Computed values

## PtI₃ (space group C2/c, No. 15), V_I, Wyckoff site 8f, x = 0.13, y = 0.43, z = 0.14, chemical potentials fixed by the decomposition phases
r2SCAN+rVV10 with HSE06 band edges results
formation energy with the Fermi level at midgap: 0.80 eV

## (101) rutile TiO₂ surface (space group P4₂/mnm, No. 136), O termination above Ti, from the bulk band edges
hybrid DFT (HSE06) results
CBM depth below vacuum: 4.29 eV
measured: TiO2 (rutile, P42/mnm): electron affinity 3.9 eV (approximate)

## (0001) ZnBa₃O₄ surface (space group R3̄c, No. 167), a half layer of O termination above Ba₃ZnO₃, from the bulk band edges
DFT (r2SCAN) results
ionization potential: 3.00 eV

## β-Si₃N₄, Siᵢ
r2SCAN with HSE06 band edges results
remark: further charges may be stable
(3+/2+) level relative to the valence band maximum: 0.30 eV
(3+/2+) level's depth below the conduction band minimum: 5.47 eV
(2+/+) level relative to the valence band maximum: 2.13 eV
(2+/+) level's depth below the conduction band minimum: 3.64 eV
(+/-) level relative to the valence band maximum: 3.85 eV
(+/-) level's depth below the conduction band minimum: 1.92 eV

## (010) C₄H₇InO₅ surface (space group Cmcm, No. 63), 2 H (out of C₂H₂) termination above 2 C (out of C₂H₂), 4 H, H, 2 C, 4 O, O, 2 H (out of C₂H₂), 2 In, 2 C (out of C₂H₂) and 4 H, from the bulk band edges
hybrid DFT (HSE06) results
ionization potential: 6.79 eV

## HfO₂ (space group P4₂/nmc, No. 137), Liᵢ, Δμ at the growth limit of lowest defect ΔHf
r2SCAN with HSE06 band edges results
remark: further charges may be stable
formation energy with the Fermi level at midgap: 0.07 eV

## zinc-blende InP (space group F4̄3m, No. 216), V_P-Mg_In associate
DFT (r2SCAN) results
(2+/0) level relative to the valence band maximum: 0.17 eV

## (111) sulvanite-type TaCu₃Te₄ surface, 3 Cu termination above 3 Te, from the bulk band edges
r2SCAN+rVV10 results
CBM depth below vacuum: 4.32 eV

## YOF (space group P2₁/c, No. 14), Hf_Y, Δμ at the growth limit of lowest defect ΔHf
r2SCAN with HSE06 band edges results
E_f(q = +1, EF = E_VBM): -4.23 eV
E_f(q = 0, EF = E_VBM): 1.48 eV
E_f(q = -1, EF = E_VBM): 7.44 eV

## Sr₂P₂S₆ (space group P2₁/c, No. 14), V_S, 4e site at (0.36, 0.5, 0.26), most favorable growth conditions for the defect
r2SCAN with HSE06 band edges results
remark: further charges may be stable
formation energy with the Fermi level at midgap: 0.63 eV

## westerveldite (FeAs), (100) facet, a half layer of Fe termination above As
DFT (r2SCAN) results
magnetic moment within the atomic spheres of the uppermost Fe atoms: 2.88 Bohr magnetons

## Sc2SeS2 (space group Immm), Cl on S's site, in the growth that favours it most
r2SCAN with HSE06 band edges results
E_f(q = +1, EF = E_VBM): -1.29 eV
E_f(q = 0, EF = E_VBM): 0.81 eV

## InOAt (space group Pmmn)
hybrid DFT (HSE06) results
calculated band gap of the monolayer: 1.48 eV

## (311̄) TiAg₂O₃ surface (space group C2/c, No. 15), a half layer of O termination above a half layer of O and Ag
DFT (r2SCAN) results
calculated forbidden gap width at the crystal surface: 1.56 eV

## Y2(CN2)3 (space group C2/m), N vacancy, site 4i at 0.31 0 0.67, in equilibrium with the phases into which the crystal would decompose
r2SCAN with HSE06 band edges results
remark: further charges may be stable
E_f(q = +1, EF = E_VBM): -0.29 eV

## (011̄20) Ga₄CdP₄S surface (space group R3m, No. 160), S termination above CdGa₄P₄, from the bulk band edges
DFT (r2SCAN) results
ionization potential: 5.64 eV